Calculated properties

Task: estimate the HSE06 (relaxed in HSE06) result for N on O's site in amorphous In-Ga-Zn oxide (In:Ga:Zn = 2:2:1) (at an O site originally bonded to Zn at 1.91 Å, In at 2.14 Å, In at 2.18 Å, In at 2.25 Å, Fermi level at the conduction band minimum, against ½N2 and ½O2) (remark: a learned potential made the glass; not checked against measurements, and a related check on crystals missed; one site in one model).
Answer: formation energy at charge +1 5.84 eV and formation energy at charge 0 4.93 eV

Q: What does r2SCAN meta-GGA give for H interstitial in an amorphous In-Ga mixed oxide (In:Ga = 1:2 by moles of metal) (realization no. 1 of the 180-atom cell) (remark: a learned potential made the glass; not checked against measurements; the RPA puts such levels lower in energy)?
A: The Ec − E(+1/-1) between the ground-state sites of the two charge states (q = -1: hydride only) is -0.83 eV and the energy separation EC − ET for the +1/-1 transition between the lowest-energy sites of the two charge states is -0.57 eV.

Q: What does ωB97M-V/SMD//B3LYP-D4 with 12 explicit outer waters give for the aqueous species Ru(C6H5O3)(H2O)4²⁺ (octahedral, doublet, ligand bound by 1 carbonyl O and 1 phenolic O; ligand, in any protonation state: maltolate)?
A: The net IAO charge on the outer-sphere waters is 0.55 e.

Q: What does HSE06 hybrid DFT give for wurtzite AlN doped with 16.7% Y on the cation sites (zero pressure, one Al40Y8N48 SQS, single-domain state) (remark: not checked against measurements)?
A: The second-order elastic constant C11 is 319 GPa, the second-order elastic constant C12 is 139 GPa, the second-order elastic constant C13 is 119 GPa, the second-order elastic constant C33 is 287 GPa and the second-order elastic constant C44 is 98 GPa.

Q: What does r²SCAN+rVV10 give for atomic Cl adsorbed on bare Si0.5Ge0.5(100), with buckled dimers (p(2×2)) (0.82 adsorbates per nm²) (remark: one random arrangement of the alloy)?
A: The surface deformation energy is 0.61 eV, the interaction energy between the distorted adsorbate and distorted surface is -4.50 eV, the adsorption energy contribution from nonlocal vdW correlation is -0.10 eV, the change in zero-point energy upon adsorption is 0.03 eV and the highest harmonic vibrational frequency of the adsorbate is 514 1/cm.

Task: estimate the r²SCAN+rVV10 result for DMAC (AlMe2Cl) on bare InP(110) (intact molecule, surface coverage 0.68 nm^-2).
Answer: net atoms-in-molecules (Bader) charge on the adsorbate 0.05 e and adsorbate-induced shift of the vacuum level 0.07 eV

Task: estimate the harmonic transition-state theory on rev-vdW-DF2 result for the reaction Ti(CH3CH(CH3)O)2* + H* → Ti(CH3CH(CH3)O)* + CH3CH(CH3)OH* on Al-terminated γ-TiAl(110) (remark: this method missed its lab check on barriers; the saddle is only one stage's, and another may be higher; DFT didn't follow the whole path).
Answer: log10 of the forward rate coefficient in s⁻¹ per surface site at 200 °C, for unit coverages of the reactants -12.9, log10 of the forward rate coefficient in s⁻¹ per surface site at 300 °C, for unit coverages of the reactants -8.2, log10 of the forward rate coefficient in s⁻¹ per surface site at 400 °C, for unit coverages of the reactants -5.0 and log10 of the reverse reaction rate per site in s⁻¹ at unit coverages and 300 °C 9.7

Task: estimate the r2SCAN meta-GGA result for GaAs (gallium arsenide) (F-43m) (under equibiaxial tensile strain in the (100) plane, relaxed along the normal).
Answer: energy relative to the unstrained crystal at 22% in-plane biaxial strain 491.1 meV atom⁻¹, energy relative to the unstrained crystal at 22.5% in-plane biaxial strain 505.8 meV atom⁻¹ and energy relative to the unstrained crystal at 23% in-plane biaxial strain 519.4 meV atom⁻¹

Q: What does LAK on r²SCAN geometries give for an O atom (bonded to 2 In and 1 Ga; 3.27 Å from the defect) at interstitial H (charge +1; as a hydroxyl; nearest metals In at 2.7 Å, In at 2.7 Å, In at 2.9 Å, Ga at 2.9 Å and In at 3.0 Å) in amorphous In-Ga-O with In:Ga = 1:1 (remark: such values missed their lab check; a learned potential made the glass)?
A: The ¹⁷O C_Q is 5.03 MHz.

Q: What does HSE06 on r²SCAN geometries give for an O atom (bonded to 1 In and 2 Ga; 3.47 Å from the defect) at interstitial H (charge -1; as a hydroxyl; nearest metals Ga at 2.3 Å, Zn at 2.5 Å, Ga at 2.7 Å, Ga at 2.8 Å and Zn at 3.0 Å) in low-density amorphous InGaZnO4 (4.75 g/cm³) (remark: such values missed their lab check; a learned potential made the glass; it may ionize in a larger cell; metals trap two of the electrons, and in HSE06 such forms are almost never as stable as charge +1; includes a lasting rearrangement of the glass)?
A: The ¹⁷O C_Q is 5.56 MHz.

Q: What does HISS give for O interstitial in an amorphous Ga-Zn mixed oxide (Ga:Zn = 5:1 by moles of metal) (at a site where it rests at charge 0 as a peroxide ion, with O bonded to Zn at 2.05 Å, Ga at 2.11 Å, Ga at 2.34 Å, and O bonded to Ga at 1.83 Å) (remark: a learned potential made the glass; not checked against measurements, and a related check on crystals missed; a single hole may be bound too weakly; one site in one model)?
A: The correlation energy U is -0.80 eV.

Q: What does r²SCAN+rVV10 give for tetrakis(dimethylamido)zirconium adsorbed on a full inhibitor layer of acetic acid (bound by AcOH + OH* → C2H3O2* + H2O; 3.4 per nm²) on amorphous SiO2 with 4.1 OH per nm² (1.45 nm² cell) (remark: not checked against measurements; one patch of a glass that a learned potential made; the slab has a lower form)?
A: The adsorption energy for molecular (undissociated) adsorption, negative if favorable is -1.09 eV.

Task: estimate the HSE06 hybrid DFT result for interstitial H near the interface of HfO2/SiO2 on Si0.75Ge0.25(001) strained to Si (6.6 Å into the Si0.75Ge0.25 from interface 4, the lower (001) face of Si0.75Ge0.25 against SiO2, bonded to 2 Si at charge +1, bonded to 1 Si at charge -1) (remark: one site in one model).
Answer: net magnetic moment (spin only) in charge state +1 0.00 Bohr magnetons, shortest bond length of the H atom, to Si, charge state +1 1.594 Å and IAO partial charge on H (charge state +1) -0.13 e

Q: What does r2SCAN meta-GGA give for antipolar o-ZrO2 (Pbca) doped with 3.12 cat.% Nb and with N on 1.56% of the anion sites (cell and ions relaxed to zero stress, single Zr31NbO63N SQS cell) (remark: not checked against measurements)?
A: The ΔE relative to the polar Pca2_1 phase is -7.3 meV per formula unit.

Task: estimate the r²SCAN-D4/SMD//B3LYP-D4 result for the SiH(SiH3)2-SiH3 + ClO⁻ reaction in water (Si–Si bond oxidation, silicon cluster model) (3 additional explicit water molecules, 1 M etchant, stepwise oxidation, alternative to the lowest pathway found) (remark: this method missed its lab check; the vibrations don't confirm a saddle).
Answer: activation free energy at 25 °C (largest rise from the reactants or any earlier minimum) 47.4 kJ mol⁻¹

Task: estimate the scalar-relativistic CCSD(T) result for an isolated O⁰–Nb⁰ atom pair (most stable electronic state found, E = 0 for the dissociated atoms) (remark: not checked against measurements).
Answer: interatomic potential at 1.3 Å -0.532 eV and interatomic potential at 1.4 Å -4.405 eV

Q: What does DD-PBE0 on HSE06 geometries give for Li on Ga's site in wurtzite GaN (P63mc) (charge -1, spin 1/2, about C3v symmetry, nucleus: Ga with 4 N at 1.93 to 1.96 Å, 1.94 Å from the atom with the most spin, mean of 3 alike) (remark: the isotropic part lacks core polarization)?
A: The Fermi contact term for ⁶⁹Ga is -88.6 MHz and the anisotropic part (A∥ − a_iso)/2 of the ⁶⁹Ga hyperfine interaction is -0.56 MHz.

Q: What does rev-vdW-DF2 give for the splitting of SiBrCH3* into CH3* and SiBr* on the tetragonal WSi2(112) surface with silicon as the outermost layer (remark: a much lower path may exist)?
A: The C–Si distance in the transition state, breaking bond is 2.11 Å, the ν_imag of the transition state (magnitude, slab frozen) is 120 1/cm, the net Bader charge on the adsorbate in the activated complex is -0.30 e and the ΔE_ZPE‡ for the forward reaction is -0.05 eV.

Q: What does r²SCAN+rVV10//rev-vdW-DF2 give for HCO adsorbed on Mo(110) precovered with 1.7 (CH3)3CN per nm² (1.75 nm² cell) (remark: the same calculation in rev-vdW-DF2 missed its lab check on clean surfaces; the clean surface's cell may differ in width)?
A: The adsorption energy difference from the bare surface (positive if weaker) is -0.10 eV.

Q: What does r²SCAN+rVV10 with HSE06 band edges give for an interstitial molybdenum atom in CdI2-type HfS2 (chemical potentials referenced to the elemental phases) (remark: a lower state may be missing; not checked against measurements)?
A: The E_form (EF at midgap) is -0.16 eV and the lowest-formation-energy charge state at midgap is 2 e.

Q: What does r²SCAN+rVV10 give for Pca21-phase ZrO2 doped with 6.25% Al and 6.25% Ga (cation-site basis) and containing 3.12% compensating O vacancies (O-site basis) (cell and ions relaxed to zero stress, single Zr28Al2Ga2O62 SQS cell) (remark: the polar phase is strongly distorted)?
A: The ECN(Al) is 4.9, the average bond length lav of Al is 1.886 Å, the ECN(Zr) is 6.3, the average bond length lav of Zr is 2.127 Å, the ECN(Ga) is 5.3 and the average bond length lav of Ga is 1.963 Å.

Q: What does DFT-LDA give for wurtzite GaN with Sc on 33.3% of the cation sites, with the dopants filling whole columns along c (stress-free, Ga32Sc16N48 cell) (remark: not checked against measurements)?
A: The longitudinal acoustic velocity along c (open circuit) is 7.24 km/s.

Q: What does HSE06 on r²SCAN+rVV10 geometries give for an SnS-type monolayer of SnSe (at +2% strain along the armchair axis with the other axis held, relaxed from a polar start) (remark: not checked against measurements)?
A: The valence band maximum relative to the vacuum above (at 0.78 of the way from Γ to X) is -4.844 eV and the EC − E_vac,top at 0.84 of the Γ→Y path is -3.161 eV.

Task: estimate the ωB97M-V//ωB97X-D3(BJ) result for Ag⁻ formation via the gas-phase ion-pair process Ag(C2H4) + e → Ag⁻ + C2H4⁺ + e (remark: not checked against measurements).
Answer: thermochemical onset at 0 K 9.23 eV